DFT results

Within DFT-r2SCAN, Ca3B2N4 (#58) (evaluated at temperature T = 300 K) is found to have a phonon frequency below which 50% of the heat is carried for a grain size of 100 nm of 72 cm⁻¹ and a phonon frequency below which 90% of the heat is carried for a grain size of 100 nm of 308 cm⁻¹. La3TaO7 (#2) (evaluated at temperature T = 600 K) was studied in DFT-r2SCAN, where its phonon frequency below which 50% of the heat is carried for a grain size of 100 nm equals 61 cm⁻¹ and its phonon frequency below which 90% of the heat is carried for a grain size of 100 nm equals 280 cm⁻¹. Ca2BiTaO6 (#36) (evaluated at temperature T = 300 K) was studied in DFT-r2SCAN, where its phonon frequency below which 50% of the heat is carried for a grain size of 100 nm equals 46 cm⁻¹ and its phonon frequency below which 90% of the heat is carried for a grain size of 100 nm equals 394 cm⁻¹. Within r2SCAN+U, spinel MnIn2O4 (evaluated at temperature T = 300 K) is found to have a phonon frequency below which 50% of the heat is carried for a grain size of 100 nm of 77 cm⁻¹ and a phonon frequency below which 90% of the heat is carried for a grain size of 100 nm of 197 cm⁻¹. Within r2SCAN+rVV10, Mn2VSe6 (C2/m) (at 600 K) is found to have a phonon frequency below which 50% of the heat is carried for a grain size of 100 nm of 49 cm⁻¹ and a phonon frequency below which 90% of the heat is carried for a grain size of 100 nm of 99 cm⁻¹. Ba3Ta2MoO9 (#164) (evaluated at temperature T = 600 K) was studied in r2SCAN+U, where its phonon frequency below which 50% of the heat is carried for a grain size of 100 nm equals 92 cm⁻¹ and its phonon frequency below which 90% of the heat is carried for a grain size of 100 nm equals 328 cm⁻¹. InGaS3 (Cmc21) (at 600 K) was studied in r2SCAN+rVV10, where its phonon frequency below which 50% of the heat is carried for a grain size of 100 nm equals 43 cm⁻¹ and its phonon frequency below which 90% of the heat is carried for a grain size of 100 nm equals 117 cm⁻¹. MgGeB2O6 (C2/c) (at 300 K) was studied in DFT-r2SCAN, where its phonon frequency below which 50% of the heat is carried for a grain size of 100 nm equals 119 cm⁻¹ and its phonon frequency below which 90% of the heat is carried for a grain size of 100 nm equals 354 cm⁻¹. Within DFT-r2SCAN, CaAgP (#62) (evaluated at temperature T = 600 K) is found to have a phonon frequency below which 50% of the heat is carried for a grain size of 100 nm of 44 cm⁻¹ and a phonon frequency below which 90% of the heat is carried for a grain size of 100 nm of 209 cm⁻¹. Within r2SCAN+rVV10, Na2ZnGe2Se6 (I4/mcm) (at 300 K) is found to have a phonon frequency below which 50% of the heat is carried for a grain size of 100 nm of 37 cm⁻¹ and a phonon frequency below which 90% of the heat is carried for a grain size of 100 nm of 117 cm⁻¹. Within DFT-r2SCAN, Mg3MoN3 (#63) (evaluated at temperature T = 600 K) is found to have a phonon frequency below which 50% of the heat is carried for a grain size of 100 nm of 98 cm⁻¹ and a phonon frequency below which 90% of the heat is carried for a grain size of 100 nm of 321 cm⁻¹. MgTiIrGa (F-43m) (at 300 K) was studied in DFT-r2SCAN, where its phonon frequency below which 50% of the heat is carried for a grain size of 100 nm equals 60 cm⁻¹ and its phonon frequency below which 90% of the heat is carried for a grain size of 100 nm equals 137 cm⁻¹. Within DFT-r2SCAN, CuScOTe (#129) (evaluated at temperature T = 300 K) is found to have a phonon frequency below which 50% of the heat is carried for a grain size of 100 nm of 236 cm⁻¹ and a phonon frequency below which 90% of the heat is carried for a grain size of 100 nm of 449 cm⁻¹. Within DFT-r2SCAN, wurtzite aluminum arsenide (#186) (evaluated at temperature T = 300 K) is found to have a phonon frequency below which 50% of the heat is carried for a grain size of 100 nm of 104 cm⁻¹ and a phonon frequency below which 90% of the heat is carried for a grain size of 100 nm of 168 cm⁻¹. Within DFT-r2SCAN, Ti2Pt2GaSb (#122) (evaluated at temperature T = 300 K) is found to have a phonon frequency below which 50% of the heat is carried for a grain size of 100 nm of 69 cm⁻¹ and a phonon frequency below which 90% of the heat is carried for a grain size of 100 nm of 130 cm⁻¹. Within r2SCAN+U, CrZrSnO6 (P42nm) (at 600 K) is found to have a phonon frequency below which 50% of the heat is carried for a grain size of 100 nm of 94 cm⁻¹ and a phonon frequency below which 90% of the heat is carried for a grain size of 100 nm of 248 cm⁻¹.